Calculated properties

* (benzene)(1,3-cyclohexadiene)ruthenium adsorbed on bare W(110), coverage 0.88 per nm², intact: r2SCAN+rVV10 (remark: partly dissociated, with a bond stretched by over 18%) shortest bond from adsorbate Ru to surface W 2.62 angstrom, shortest bond from adsorbate C to surface W 2.23 angstrom, shortest bond from adsorbate H to surface W 2.06 angstrom, maximum change in Ru–C bond length upon adsorption 0.681 angstrom, maximum change in C–H bond length upon adsorption 0.113 angstrom, largest change in d(C–C) from the free to the adsorbed molecule 0.089 angstrom